Simulation summary

PBE+D4 run on ZnTe (P63mc), (10-10) surface, 5.0 Å film finished: electron affinity (EA) = 3.9 eV; vs lab value: ZnTe (F-43m): electron affinity 3.5 eV (300 K)
GGA-PBE run on YbTlSSe (R3m, No. 160), (112̄0) slab, 4.2 Å film (remark: 4f levels left out) finished: calculated band gap = 0.0 eV